First-principles data

| formula | system | theory | remark | result |
|---|---|---|---|---|
| the 180° domain wall on (010) in polar orthorhombic (Pca21) ZrO2 | with the tetragonal pattern reversed and the polar layers shifted by half a cell, strained across the polar axis by -3% along a and 0% along b | r²SCAN | not checked against measurements | change in polarization across the wall (with oxygen staying in its cation tetrahedron) 112.8 μC/cm² |
| a-Si$_3$N$_4$ with 4.3 NH$_2$/nm² and 4.3 NH/nm² | chlorotrimethylsilane adsorbed, in-plane cell area 1.16 nm² | r2SCAN+rVV10 | one patch of a glass that a learned potential made; the slab has a lower form | change in the cell's dipole moment on adsorption (positive if its positive end points outward) 0.04 e Å; zero-point correction to the adsorption energy 0.02 eV; harmonic entropy of adsorption (250 °C, 1 bar) -152 J/(mol K) |
| zinc-blende Si$_{0.5}$Ge$_{0.5}$ | V$_\text{Ge}$, an ordered alloy, charge -2, spin 1, about D2d symmetry, nucleus: Si with 3 Ge at 2.43 to 2.50 Å, with the most spin, mean of 4 alike | HSE | a lower, rearranged state exists; the state is in doubt; the isotropic part lacks core polarization | principal ²⁹Si hyperfine value (smallest in size) -222 MHz; principal ²⁹Si hyperfine value (middle in size) -224 MHz; principal ²⁹Si hyperfine value (largest in size) -251 MHz |
| gaseous WS2 | name: tungsten disulfide | PBE0-D3(BJ)//ωB97X-D3(BJ) | not checked against measurements; a ground state's spin is unsure | vertical ionization energy 8.25 eV; adiabatic ionization energy 8.09 eV; vertical electron affinity 2.22 eV; adiabatic electron affinity 2.51 eV |